Computed values

1. a C dangling bond (backed by three Si) with added Br near the interface of SiO2 on the polar faces of 4H-SiC, 0.9 Å into the 4H-SiC from interface 2, the C face, (000-1), of 4H-SiC against SiO2: TASK (remark: one site in one model; shallow levels aren't counted; a lower structure may be missing; its depth differs with its charge) stable charge across the gap of 4H-SiC 0.00 e